We ran MACE-MPA-0 (machine-learned potential) on Co<sub>6</sub>NiRuSi<sub>16</sub> (Fm-3m) and found that its volume is 13 Å³/atom.
When Ba<sub>3</sub>CaZn<sub>2</sub>N<sub>4</sub> (Amm2) is calculated with MACE-MPA-0 (machine-learned potential), the volume is 22 Å³/atom.